| compound | symmetry | method | remark | result |
|---|---|---|---|---|
| SnHgS2 | R-3m | HSE06 | doubtful: it relaxed to a cell whose proportions differ from the given one's by over 8%; without LO-TO splitting | maximum zone-center phonon frequency (no LO-TO splitting) 357 cm⁻¹ |
| HfNbRuN3 | P312 | PBEsol | - | formation energy -0.85 eV/atom |